DFT results

## NbMoCSi (space group R3m)
PBEsol results
theoretical band-gap energy: 0.00 eV

## Y2Mg3As4 (space group P-43m)
mBJ results
electron effective mass: 0.50 mₑ